Calculations on the (11-20) surface of ferroelectric LiTaO3 (R3c) (7.7 Å film) with DFT (PBEsol) (remark: doubtful) yield a smallest interatomic separation of 1.780 Å.

With DFT (PBEsol), we obtain for monoclinic Ni$_3$Se$_4$ a smallest interatomic separation of 2.364 Å.

Calculations on NbTaP$_2$ (Pc, No. 7) with DFT (PBEsol) yield a smallest interatomic separation of 2.512 Å.

With DFT-LDA, we obtain for AlGaAs2 (Cm) a smallest interatomic separation of 2.434 Å.

Calculations on Hf4ZrC5 (C2/m) with DFT (PBEsol) yield a smallest interatomic separation of 2.299 Å.

With DFT (PBEsol), we obtain for MgSiO$_3$ (C2/m, No. 12) a smallest interatomic separation of 1.623 Å.

With DFT (PBEsol), we obtain for AgBi2S3Br (P21/m) a smallest interatomic separation of 2.597 Å.

With DFT (PBEsol), we obtain for PbCaF$_4$ (P2$_1$/m, No. 11) a smallest interatomic separation of 2.278 Å.